DFT results

crystal, symmetry, functional, result
Rb4Np3PuO12, C2/m, r²SCAN+U, average volume of rubidium atoms by Bader partitioning 22.3 Å^3; average volume of neptunium atoms by Bader partitioning 14.8 Å^3; average volume of plutonium atoms by Bader partitioning 16.3 Å^3; average volume of oxygen atoms by Bader partitioning 14.6 Å^3
K₂Cu₃P₄O₁₂F₄, P2₁/c, r²SCAN+U, average volume of potassium atoms by Bader partitioning 19.0 Å^3; average volume of copper atoms by Bader partitioning 10.3 Å^3; average volume of phosphorus atoms by Bader partitioning 2.8 Å^3; average volume of oxygen atoms by Bader partitioning 15.0 Å^3; average volume of fluorine atoms by Bader partitioning 15.0 Å^3